Calculated properties

Task: estimate the transition-state theory on ωB97M-V//r2SCAN+rVV10 with a CCSD(T) cluster correction result for the reaction Si2H6(g) + H* → SiH3* + SiH4(g) (exchange with a surface group; the molecule's Si atom gives one of its own H atoms to the leaving group, and takes the surface's) at a surface Si atom that is rebonded to a step on H-terminated Si(001)-(2×1) with rebonded SB steps (4.73 nm² cell) (remark: not checked against measurements).
Answer: log10 of the rate coefficient in s⁻¹ for crossing the barrier out of the adsorbed state at 800 °C 3.5 and log10 of the rate coefficient in s⁻¹ for crossing the barrier out of the adsorbed state at 1000 °C 4.9